Computed values

In5SnAs3Te in P1 was studied in HSE06, where its theoretical direct band gap equals 0.30 eV.